DFT results

Calculations on gaseous Co(CO)2(NO)(PMe3) (name: dicarbonyl(nitrosyl)(trimethylphosphine)cobalt) with ωB97X-D3(BJ) yield a net atomic charge of cobalt in the Hirshfeld scheme of -0.06 e, a net charge on each carbonyl ligand from Hirshfeld population analysis of -0.03 e, a q_H(NO) of -0.17 e and a sum of Hirshfeld atomic charges over the trimethylphosphine ligand of 0.29 e.
With ωB97X-D3(BJ), we obtain for gaseous Co(vtms)(CO)2(NO)⁺ (doublet, cation of: dicarbonyl(nitrosyl)(vinyltrimethylsilane)cobalt) a net atomic charge of cobalt in the Hirshfeld scheme of 0.18 e, a Hirshfeld charge on the vinyltrimethylsilane ligand of 0.32 e, a lowest carbonyl ligand Hirshfeld charge q(CO) of 0.17 e, a maximum Hirshfeld partial charge among the CO ligands of 0.18 e, a q_H(NO) of 0.16 e and a net Hirshfeld spin population at the Co site of 1.73.